| formula | space group | method | absorptive part of the interband relative permittivity at 3 eV | absorptive part of the interband relative permittivity at 5 eV |
|---|---|---|---|---|
| Pt₂Sr₂Sb | No. 71 | r²SCAN+rVV10 | 9.2 | 7.1 |